Computed values

formula  space group  system  method  remark  conduction band minimum below the vacuum level [eV]
(112̄0)-oriented SrHOI surface  P6₃mc, no. 186  8.4 Å thick layer  r²SCAN+D4  -  1.6
(100)-oriented Ba₂SbSnP surface  P2₁/m, no. 11  7.4 Å thick layer  DFT-r2SCAN  -  2.4
Hf₃S₄SeTe  Cm, no. 8  nanosheet, 2-layer  HSE06+D3  -  4.8
SrHF  P4/nmm  (100) surface, 14.3 Å film  DFT-PBEsol  -  1.0
(112̄0)-oriented Al₂GaBP₄ surface  P3m1, no. 156  5.5 Å thick layer  DFT-r2SCAN  -  4.8
ZrHf₃S₂Se₆  -  neutral vacancy on the hafnium sublattice (site 3 of 3) in a sheet, 36-atom supercell  HSEsol  doubtful  4.8
(101̄0)-oriented V₂RuBaO₈ surface  P3̄m1, no. 164  9.5 Å thick layer  DFT-HSE06  doubtful  5.0
BeHg5Te6  Cm  (010) surface, 20.2 Å film  DFT-PBEsol  -  4.5